Calculated properties

Q: What does PBE+D3(BJ) give for ordered In₀.₂₅Ga₀.₇₅Se₀.₆₂₅S₀.₃₇₅ in #156 (uniaxially strained by +0.8% along [112̄0])?
A: The mean atomic volume is 25 Å^3/atom.

Q: What does PET-OMat-S (machine-learned potential) give for ordered Ge₀.₆Si₀.₄ in #160?
A: The formation energy from the elements is 0.0 eV per atom.